DFT results

When Cs2SnPbBr6 (P4/m) is calculated with r2SCAN, the ΔE_mix vs. P4/mbm CsPbBr3 and P4/mbm CsSnBr3 is 1.626 meV/atom.